Crystal & Space group & System & Functional & Remark & Result & expt. \\
\hline
Na2CuSbS4 & I-4 & - & HSE06 & - & calculated band gap 1.9 eV & - \\
BaSb2Te4 (10-1) & C2/m & - & r2SCAN+rVV10 & - & ionization energy 5.2 eV & - \\
Th7Ni3 & P6_3mc & - & r2SCAN & - & shear modulus 28 GPa; Young's modulus 75 GPa & - \\
RhNbO4 & Pca21 & - & r2SCAN & - & formation energy -2.1 eV per atom & - \\
La2TaO5(OH) & P2_1 & - & r2SCAN & - & electron self-trapping energy 0.73 eV; depth of the self-trapped electron's level 1.81 eV; depth of the level of an electron self-trapped on Ta 1.81 eV & - \\
Ba2Nd2Cd2H & I-4 & - & PBEsol & - & density 6.10 g/cm³; energy above competing phases 51 meV/atom; states at Fermi level 0.88 per eV per atom & - \\
Al2SeS & R3m & - & HSE06 & - & calculated least direct gap 3.37 eV; calculated band gap with spin-orbit coupling 2.51 eV; density 2.60 g/cm³; energy above competing phases 13 meV/atom & - \\
Ga3Sb2As & Cmc21 & - & r2SCAN+rVV10 & - & volume 26 Å³ per atom & - \\
K6Tl3Hg10VS20 & C2 & - & r2SCAN & - & density 5.25 g/cm³; energy above competing phases 33 meV/atom; cohesive energy 2.59 eV/atom & - \\
Y4PbSb3 & I4/mmm & - & r2SCAN+rVV10 & - & magnetic moment 0.0 μB per atom & - \\
Na2P3H & P-1 & - & HSE06 & - & calculated least direct gap 1.91 eV & - \\
LiAl2AsS2 (001) & I-4m2 & - & r2SCAN+rVV10 & may be polar & surface energy 1.4 J/m² & - \\
MgCdSi2As4 & I-4 & (101) surface & r2SCAN+rVV10 & may be polar & surface energy 1.0 J/m² & - \\
CaSb2O6 (10-13) & P6_3/mcm & - & r2SCAN & - & surface energy 1.1 J/m² & - \\
Tl3CdCl5 & C2/m & - & r2SCAN+rVV10 & - & magnetic moment 0.0 μB per atom & - \\
CsSc12In11Ta4Se36 & C2/m & - & r2SCAN+rVV10 & - & formation energy -1.2 eV per atom & - \\
scheelite-type YAsO4 & - & - & r2SCAN & - & density 5.40 g/cm³; energy above competing phases 7 meV/atom; cohesive energy 5.64 eV/atom & YAsO4 (chernovite, I41/amd): density = 4.87 g/cm³ \\
MgHf7C4N4 (01-12) & R3m & - & LDA & - & surface energy 1.8 J/m² & - \\
Sr3HfGe2O9 (10-10) & P-3m1 & - & r2SCAN & - & surface energy 1.0 J/m² & - \\
Cu5Mo4O12 (11-1) & C2/m & - & r2SCAN & - & work function 4.7 eV & - \\
HfSi2 & P4/nmm & - & r2SCAN & - & calculated band gap 0.0 eV & HfSi2 (Cmcm): band gap = 0 eV (metallic, no gap) \\
AgPdF4 & C2/m & - & r2SCAN & - & formation energy -1.4 eV per atom & - \\
Hf4Zr5N10 & P63/mmc & - & r2SCAN & - & density 9.50 g/cm³; energy above competing phases 92 meV/atom; cohesive energy 7.19 eV/atom; states at Fermi level 0.17 per eV per atom & - \\
YSc12Zr6Pt45 & R3m & - & r2SCAN & the magnetic order is undecided & magnetic moment 0.0 μB per atom & - \\